{"compound": "Ca-Zn-Ga compound Ca2Zn7Ga", "space_group": "P-4m2, no. 115", "system": "neutral interstitial Ga (Ga(i)), supercell of 30 atoms", "method": "PBEsol", "electronic density of states near the Fermi level (within about 0.4 eV) [states/eV per atom]": 0.401}
{"compound": "In4GeS3", "space_group": "Pmmn, no. 59", "system": "substitutional Au on the Ge site (Au(Ge)), sublattice concentration 1/4", "method": "HSE06", "electronic density of states near the Fermi level (within about 0.4 eV) [states/eV per atom]": 0.160}
{"compound": "VMo2TaS8", "space_group": "Pmm2", "system": "neutral Mo vacancy (site 1 of 2), 24-atom cell", "method": "r2SCAN+D3(BJ)", "electronic density of states near the Fermi level (within about 0.4 eV) [states/eV per atom]": 0.445, "spin polarization near EF [%]": 6.53, "net spin magnetization integrated over the cell [Bohr magnetons]": 0.546, "maximum spin magnetic moment on a single atom [Bohr magnetons]": 0.438}
{"compound": "CsCl-type NpAs", "space_group": "Pm-3m", "method": "r²SCAN", "electronic density of states near the Fermi level (within about 0.4 eV) [states/eV per atom]": 0.917, "spin polarization near EF [%]": 91.76, "maximum spin magnetic moment on a single atom [Bohr magnetons]": 3.758, "measured": "NpAs (Fm-3m): ordered moment 2.5 μB (for Np, 4.2 K)"}
{"compound": "Ba-In compound Ba9In4", "space_group": "P-1, no. 2", "method": "AM05", "electronic density of states near the Fermi level (within about 0.4 eV) [states/eV per atom]": 1.106}
{"compound": "Pb3CdSn2Te6", "space_group": "Pm", "system": "neutral Te vacancy (next to 2 Cd, 2 Pb and 2 Sn), 24-atom cell", "method": "optB88-vdW", "electronic density of states near the Fermi level (within about 0.4 eV) [states/eV per atom]": 0.197}
{"compound": "Hf3Zn3N", "space_group": "Fd-3m", "system": "S substituting for N, 1 in 4", "method": "PBEsol", "electronic density of states near the Fermi level (within about 0.4 eV) [states/eV per atom]": 0.561}
{"compound": "MnSn2SbO8", "space_group": "Cmmm, no. 65", "system": "neutral O monovacancy (V(O)) (next to 1 Mn, 1 Sb and 1 Sn), supercell of 24 atoms", "method": "PBEsol", "electronic density of states near the Fermi level (within about 0.4 eV) [states/eV per atom]": 0.149, "spin polarization near EF [%]": 48.54, "net spin magnetization integrated over the cell [Bohr magnetons]": 7.983, "maximum spin magnetic moment on a single atom [Bohr magnetons]": 3.312}
{"compound": "Zr6C3O2", "space_group": "C2/m, no. 12", "system": "neutral O monovacancy (V(O)), supercell of 33 atoms", "method": "r²SCAN", "electronic density of states near the Fermi level (within about 0.4 eV) [states/eV per atom]": 0.321}
{"compound": "palladium selenide Pd3Se8", "space_group": "R-3, no. 148", "method": "r2SCAN+rVV10", "electronic density of states near the Fermi level (within about 0.4 eV) [states/eV per atom]": 0.547}
{"compound": "Au-Ag-Zn compound Au12Ag3Zn", "space_group": "P4/mmm, no. 123", "method": "BEEF-vdW", "electronic density of states near the Fermi level (within about 0.4 eV) [states/eV per atom]": 0.284}
{"compound": "Ti-Au compound TiAu2", "space_group": "I4/mmm, no. 139", "system": "substitutional Pd on the Au site (Pd(Au)), sublattice concentration 1/18", "method": "N12", "electronic density of states near the Fermi level (within about 0.4 eV) [states/eV per atom]": 0.814, "net spin magnetization integrated over the cell [Bohr magnetons]": 0.005, "maximum spin magnetic moment on a single atom [Bohr magnetons]": 0.001}
{"compound": "zirconium oxide Zr2O", "space_group": "P-31m, no. 162", "system": "neutral O monovacancy (V(O)) (site 2 of 2), supercell of 27 atoms", "method": "HSEsol", "remark": "doubtful: the average over energy may be far from the value at the Fermi level itself, and can even change the other way", "electronic density of states near the Fermi level (within about 0.4 eV) [states/eV per atom]": 0.327}
{"compound": "barium chromium nitride Ba3CrN3", "space_group": "P63/m, no. 176", "system": "substitutional O on the N site (O(N)), sublattice concentration 1/12", "method": "HSE06", "electronic density of states near the Fermi level (within about 0.4 eV) [states/eV per atom]": 0.073, "spin polarization near EF [%]": -1.10, "net spin magnetization integrated over the cell [Bohr magnetons]": 1.002, "maximum spin magnetic moment on a single atom [Bohr magnetons]": 0.888}
{"compound": "AgNiPtO4", "space_group": "Imma", "method": "BEEF-vdW", "electronic density of states near the Fermi level (within about 0.4 eV) [states/eV per atom]": 0.230, "spin polarization near EF [%]": 74.41, "maximum spin magnetic moment on a single atom [Bohr magnetons]": 0.802}
{"compound": "Pt-Pd-Sn compound PtPdSn4", "space_group": "P4/mmm, no. 123", "method": "OFR2", "electronic density of states near the Fermi level (within about 0.4 eV) [states/eV per atom]": 0.382}